First-principles data

## porous organosilicate glass (SiCOH) with two methyl groups to three Si (modelled as Si27C18O45H54), one NH3 molecule, at one cell's lowest site, centred 2.77 Å from the nearest atom of the undisturbed glass, closest contact H to O 2.31 Å
r2SCAN on r2SCAN+rVV10 geometries results
remark: not checked against measurements; the glass is a bond-switching model
E_sol (vs. free gas, < 0 if bound): -0.29 eV

## amorphous SiO2 with 4.1 OH/nm², (cyclopentadienyl)tris(dimethylamido)hafnium adsorbed on a full inhibitor layer of trimethoxy(propyl)silane (bound by Si(nPr)(OMe)3 + H* → SiC5H13O2* + CH4O; 2.8 per nm²), less one molecule per cell,, A = 1.45 nm² per cell
rev-vdW-DF2//r2SCAN+rVV10 results
remark: not checked against measurements; one patch of a glass that a learned potential made; the adsorbed precursor has a lower state, perhaps behind a barrier; the slab has a lower form
non-dissociative adsorption energy (negative if bound): -0.85 eV

## monoclinic HfO2 (P21/c), interstitial H next to interstitial N, net spin 1 μB at charge +1 and 0 μB at charge 0, in a metastable form at charge 0
DD-r2SCAN results
remark: one charge is never the lowest (negative U)
ΔQ (+1/0): 2.94 amu^½ Å
largest shift in atomic position between the relaxed +1 and 0 charge states: 0.26 Å

## HI on CsCl-type RuSi(110) terminated by both Ru and Si
RPBE//rev-vdW-DF2 results
remark: the same calculation in rev-vdW-DF2 missed its lab check
ΔE_ads (negative for stable adsorption): -0.01 eV

## reaction Ru(chd)(CO)3* + O* → Ru(CO)3* + cyclo[CH(O)CH2CH2CHCHCH]* on Ru(0001) precovered with 5.0 O per nm², 1.59 nm² cell, chd: 1,3-cyclohexadiene
RPBE//rev-vdW-DF2 results
remark: the layer rearranges into a higher form than its reference, and a lower one may exist; only an estimate, as no saddle converged; the clean surface's cell may differ in width; the clean surface's value is doubtful
TS energy shift, covered minus clean surface, gas-referenced: 2.30 eV

## the reaction HI* + Br* → HBr* + I* on Mo(110) precovered with 6.2 I per nm², 1.12 nm² cell
RPBE//rev-vdW-DF2 results
remark: not checked against measurements
ΔrE for separately adsorbed species: -0.08 eV

## amorphous Ta2O5 with 4.7 OH/nm², reaction O-H* + Ru(EtCp)2 → O-Ru(EtCp)* + EtCpH (Ru(EtCp)2 = bis(ethylcyclopentadienyl)ruthenium) at a full inhibitor layer of butanethiol (bound by BuSH + OH* → C4H9S* + H2O; 3.1 per nm²), less one molecule per cell,, in-plane cell area 1.27 nm², pressure of the gas 10 Pa
transition-state theory on optB88-vdW//r2SCAN+rVV10 results
remark: not checked against measurements; no saddle was found; one patch of a glass that a learned potential made; the products lie above the transition state; the slab has a lower form; with estimated vibrations
log10 of the reaction probability at 250 °C: -6.3

## Hf(OiPr)4 adsorbed on TiN(111), with a full layer of NH in the places of the next N, coverage 0.68 per nm², intact
r2SCAN+rVV10 results
remark: an idealized termination
distortion energy of the surface on adsorption: 0.90 eV
E_def(adsorbate): 2.67 eV
interaction energy between the deformed adsorbate and the deformed surface: -5.07 eV
E_ads,nl (nonlocal dispersion part of the adsorption energy): -1.27 eV

## Ti2AlC (P63/mmc), O trapped at a vacancy of Al, O next to 3 Ti, including the vacancy's formation, O taken from O2 gas, removed Al referred to the pure element
DFT (r2SCAN) results
remark: not checked against measurements
E_sol (no ZPE): -1.53 eV
solution energy E_sol including zero-point energy: -1.50 eV

## wurtzite zinc(II) oxide, interstitial As
r2SCAN with HSE06 band edges results
remark: a lower state may be missing; the host's gap may be too narrow
(0/+1) level relative to the valence band maximum: 2.00 eV
donor ionization energy (0/+1): 0.54 eV

## isolated neutral Xe–Ir diatomic system, lowest state found, impact parameter b = 0, vs. Ecm
scalar-relativistic MP2 results
remark: not checked against measurements
closest-approach distance at 300 eV: 1.027 Å
closest-approach distance at 1000 eV: 0.769 Å
closest-approach distance at 3000 eV: 0.566 Å

## one Au atom on free-standing monolayer 1H-MoSe2 with a vacancy of one Mo and three of its Se neighbours (cut from the upper face), at its deepest site
r2SCAN+rVV10 results
z − z_mid, with z_mid the mid-plane of the sheet: -0.28 Å
Bader partial charge of gold: -0.24 e
Au magnetic moment (Hirshfeld): 0.01 Bohr magnetons
total magnetic moment: 1 Bohr magnetons
closest Au–Se distance: 2.45 Å
closest Au–Mo distance: 2.91 Å

## oxygen-doped wurtzite AlN (6.25% of the anion sites) with 2.08% compensating cation vacancies, (0001) film, biaxial misfit strain -3%, Al47N45O3 computational cell
r2SCAN+rVV10 results
Bader charge of Al (average): 2.51 e
Bader charge of N (average): -2.50 e
Bader charge of O (average): -1.75 e

## TS(MoO2Br2 + SiH4 → MoH(O)(SiH3O)Br2, gas-phase addition), on the singlet surface
ωB97X-D3(BJ) results
r(Si–H) for the bond being broken: 1.71 Å
Mayer bond order of the breaking Si–H bond: 0.40
interatomic distance R(Mo-H) of the incipient bond: 1.79 Å
Mayer bond order of the forming Mo-H bond: 0.52
interatomic distance R(Si-O) of the incipient bond: 1.94 Å
Mayer bond order of the forming Si-O bond: 0.56

## clean (010)-oriented NiSi surface (Pnma convention, b shorter than a and c), C atom (bonded to 3 H and In; one of 2 alike) of intact adsorbed InMe3, areal coverage of 0.89 per square nanometer
RPBE ΔSCF on r2SCAN+rVV10 geometries results
remark: its lab check passed, but had no case like this; the thin slab distorts; the surface is metastable, as it has a lower form; partly dissociated, with a bond stretched by over 18%; at best metastable, as a reacted form is lower
Fermi-referenced C 1s XPS binding energy calibrated to a single measured peak: 283.36 eV

## zinc blende gallium(III) arsenide (F-43m), missing As atom adjacent to interstitial H, charge -1, spin 1/2, about C1 symmetry, nucleus: As with 4 Ga at 2.44 to 2.48 Å, 2.48 Å from the atom with the most spin
DD-PBE0 on HSE06 geometries results
remark: this charge is never the stable one
eQV_zz/h at the ⁷⁵As nucleus: 21.7 MHz
Voronoi spin population of the atom: 0.057 electrons

## gaseous SiF(NMe2)3⁺, doublet, cation of: tris(dimethylamino)fluorosilane
ωB97X-D3(BJ) results
max. bond angle N-Si-N: 113 deg

## amorphous 5:1:6 indium-gallium-zinc oxide, Zn atom (bonded to 5 O; 3.23 Å from the defect) at interstitial H (charge -1; as H on metal; nearest metals In at 1.9 Å, In at 1.9 Å, In at 2.8 Å, Zn at 3.0 Å and Zn at 3.2 Å)
DFT (r2SCAN) results
remark: such values missed their lab check; a learned potential made the glass; usually not the lowest form at this charge
C_Q(⁶⁷Zn): -19.3 MHz
asymmetry parameter η of the electric field gradient tensor: 0.70

## amorphous 2:1:1 indium-gallium-zinc oxide, O atom (bonded to 2 In and 1 Ga; 2.85 Å from the defect) at an O vacancy holding two H (charge 0; as two H on metals; the missing O was bonded to 1 In, 1 Ga and 2 Zn; nearest metals In at 1.9 Å, Ga at 2.0 Å, Zn at 2.1 Å, Zn at 2.2 Å and Zn at 3.6 Å)
DFT (r2SCAN) results
remark: such values missed their lab check; a learned potential made the glass
NQCC C_Q for ¹⁷O: 5.23 MHz
asymmetry parameter η of the electric field gradient tensor: 0.63

## an N vacancy near the interface of Si4O5N2 on Si(001), 3.0 Å into the amorphous Si4O5N2 from interface 2, at a site bonded to 3 Si
HISS results
remark: one site in one model; shallow levels aren't counted; the defect moves or rebonds away from this site
energetically favored charge state with EF at the VBM of silicon: 1 e
stable charge state at the Si CBM: -1 e

## CH3COOH + Si(OH)(OSiH3)3 → Si(OH)(OSiH3)2(OC(O)(CH3)) + SiH3(OH) in water, un-ionized molecules at 1 M in pure water, without explicit solvation
PBE0-D3(BJ)/SMD//B3LYP-D4 results
remark: checked against only a few measurements
ΔG_rxn at 25 °C: 29.9 kJ mol⁻¹

## the reaction NH2* → NH* + H* on Si-terminated CoSi2(111)
harmonic transition-state theory on RPBE//rev-vdW-DF2 results
log10(kf/s⁻¹) at 200 °C: -1.1
log10(kf/s⁻¹) at 300 °C: 1.4
log10(kf/s⁻¹) at 400 °C: 3.2
log₁₀(k_−1/s⁻¹), reverse step, per site with θ = 1 for each reacting adsorbate, T = 300 °C: 7.3

## amorphous Al2O3 with 7.2 OH/nm², reaction OH* + benzotriazole → C6H4N3* + H2O, in-plane cell area 1.11 nm², pressure of the gas 10 Pa
transition-state theory on HSE06-D3(BJ)//r2SCAN+rVV10 results
remark: r2SCAN+rVV10 missed its lab check on sticking probabilities; a higher saddle may lie on the way; includes a surface proton's move; one patch of a glass that a learned potential made; other bonds change too; the slab has a lower form
log10 of the net rate per site in s⁻¹ at 150 °C, ignoring competing reactions: 3.7
log10 of the net rate per site in s⁻¹ at 250 °C, ignoring competing reactions: 4.3
log10 of the net rate per site in s⁻¹ at 350 °C, ignoring competing reactions: 4.3
log10 of the net rate per site in s⁻¹ at 450 °C, ignoring competing reactions: 4.1

## elementary step MoO(NH)* → Mo(OH)N* on β-Mo2N(001) with Mo/N termination
RPBE//rev-vdW-DF2 results
activation energy from the adsorbed reactant: 2.72 eV

## first intermediate in the aqueous cleavage of the Ge-O bond of Ge(OH)3-OGeH3 (a cluster model of GeO2) by H2O2 (keeping its O-O bond), 3 further explicit waters, etchant at 1 mol/L, associative path; at this point: adduct
B3LYP-D4/C-PCM results
germanium–oxygen separation along the bond to the leaving group: 1.775 Å

## a-In-Zn-O (cation ratio In:Zn = 1:3), Zn atom (bonded to 4 O; 3.18 Å from the defect) at interstitial H (charge -1; as H on metal; nearest metals Zn at 1.6 Å, Zn at 1.9 Å, In at 2.7 Å, Zn at 2.9 Å and Zn at 2.9 Å)
DFT (r2SCAN) results
remark: such values missed their lab check; a learned potential made the glass; usually not the lowest form at this charge; includes a lasting rearrangement of the glass
C_Q(⁶⁷Zn): 19.7 MHz
asymmetry parameter η of the electric field gradient tensor: 0.21

## fluorinated bixbyite In2O3(111), with 3.4 F per nm², reaction In(C2H5)2* + F* + Zn(C2H5)2(g) → In(C2H5)3* + ZnF(C2H5)(g) at a top In atom (originally bonded to 3 O and 3 F), 1.78 nm² cell
r2SCAN+rVV10 results
remark: not checked against measurements; a state may be metastable
energy change on ligand uptake: 1.13 eV

## Si(111):H (1 H per top Si), etch step (*Si)SiH2(OH) + H2O(g) → *SiH + SiH2(OH)2(g) (H2O breaking the last Si-Si back bond), simulation cell of 1.15 nm²
HSE06-D3(BJ)//r2SCAN+rVV10 results
remark: not checked against measurements
E_ads of the reactant (negative if bound): -0.37 eV
energy of the separated products relative to the separated reactants: -0.56 eV
energy change on forming the adsorbed products from the separated reactants: -0.80 eV
energy required to desorb the volatile reaction product: 0.24 eV

## the gas-phase dissociative ionization e⁻ + LaMeCl2 → LaCl2⁺ + CH3 + 2 e⁻
r2SCAN-D4//ωB97X-D3(BJ) results
remark: not checked against measurements
thermochemical threshold Eth(0 K): 8.50 eV

## N_O defect in amorphous InGaZnO4, O site originally coordinated by Zn (1.91 Å) and three In (2.16, 2.16 and 2.29 Å)
HSE06 (relaxed in HSE06) results
remark: a learned potential made the glass; not checked against measurements, and a related check on crystals missed; one site in one model
energy of the oxygen vacancy filling reaction with half a molecule of N2 (defect charge 0 unfilled and -1 filled, Fermi level at the conduction band minimum, negative if favoured): 0.27 eV
energy of the oxygen vacancy filling reaction with half a molecule of N2 (defect charge +2 unfilled and -1 filled, Fermi level at the conduction band minimum, negative if favoured): -0.71 eV

## gaseous InCl3(CO), name: carbonyltrichloroindium
r2SCAN-D4//ωB97X-D3(BJ) results
remark: not checked against measurements; the ion is at best metastable
adiabatic electron affinity: 2.31 eV
vertical electron detachment energy of the anion: 3.23 eV

## 4H-carborundum, O atom occupying a C lattice site adjacent to a missing Si atom, on a hexagonal C lattice site and a quasi-cubic Si lattice site, total spin moment 1 μB in the -1 charge state and 0 μB in the -2 charge state
DFT (r2SCAN) results
remark: such values missed their lab check
relaxation energy in charge state -1, from the equilibrium geometry of charge state -2: 0.29 eV
Huang–Rhys factor on the q = -1 potential energy surface, starting from the q = -2 structure: 4.0
effective mode energy in charge state -1, one-dimensional -1/-2 configuration coordinate: 62 meV
relaxation energy in charge state -2, from the equilibrium geometry of charge state -1: 0.35 eV
Huang–Rhys factor on the q = -2 potential energy surface, starting from the q = -1 structure: 4.5
effective mode energy in charge state -2, one-dimensional -1/-2 configuration coordinate: 69 meV